Simulation summary

CF₂OH⁺ formation from gas-phase CF₃OH (e⁻ + CF₃OH → CF₂OH⁺ + F + 2e⁻), parent molecule: trifluoromethanol by r2SCAN-D4//ωB97X-D3(BJ) -> 0 K thermochemical threshold energy 13.17 eV
Mg(NH₂)⁺ formation from gas-phase MgF(NH₂) (e⁻ + MgF(NH₂) → Mg(NH₂)⁺ + F + 2e⁻) by PBE0-D3(BJ)//ωB97X-D3(BJ) (remark: not checked against measurements) -> 0 K thermochemical threshold energy 13.03 eV
O-loss channel forming RuO(OH)⁻ in DEA to gaseous RuO₂(OH) by ωB97M-V//ωB97X-D3(BJ) (remark: not checked against measurements; a ground state's spin is unsure) -> 0 K thermochemical threshold energy 2.82 eV
O-loss channel forming IrF⁻ in DEA to gaseous IrOF by ωB97M-V//ωB97X-D3(BJ) (remark: not checked against measurements) -> 0 K thermochemical threshold energy 3.89 eV